First-principles data

Q: What does DFT-HSE06 give for C on Si's site near the interface of SiO2 on 4H-SiC(1-100) (5.8 Å into the amorphous SiO2 from interface 1, at a site bonded to 4 O) (remark: one site in one model; includes a wider rearrangement of the stack; not converged with the cell's size; its depth differs with its charge; this method missed its lab check; includes rebonding)?
A: The vertical level above valence band of 4H-SiC (charge +1 to 0) is 1.87 eV, the relaxation energy after the vertical transition (charge +1 to 0) is 1.87 eV and the mass-weighted displacement ΔQ between the charge states (+1/0) is 17.0 amu^½ Å.